Calculations on Ga₄PAs₂Sb (No. 160) with M08-HX yield a calculated smallest valence-to-conduction band gap at the same k-point of 2.941 eV.